ordered Cd₀.₅Zn₀.₅S in No. 156, pressurized to 6 GPa / PBE+D3+SOC / hole mass (harmonic mean over directions): 0.516 m_e
ZrTaC₂ (zirconium tantalum carbide) in No. 166 / DFT-PBE / density of states within about 0.2 eV of the Fermi level: 0.288 states/eV per atom / mean Fermi velocity: 7.187 10⁵ m/s / Drude plasma energy (mean over directions): 6.027 eV / Drude plasma energy (in the basal plane): 5.887 eV / Drude plasma energy (along c): 6.297 eV / resistivity times mean free path, ρλ (mean over directions): 10.38 10⁻¹⁶ Ω m²